DFT results

DFT (PBEsol) predicts that orthorhombic Ni7Ge [Pmm2] has an atomic volume of 10.7 A^3/atom.
WC predicts that rhombohedral MgCdC2N4 [R-3m] (on the lattice of MgZnC2N4) has an electron band mass of 0.92 mₑ.